Simulation summary

## BaSrPb2O6 (Imm2, No. 44)
DFT-r2SCAN results
volume: 15.4 Å³ per atom

## MnCu2 (P-3m1, No. 164), (0001) surface, 6.2 Å film
DFT-PBE results
remark: doubtful
surface energy: 1.57 J/m²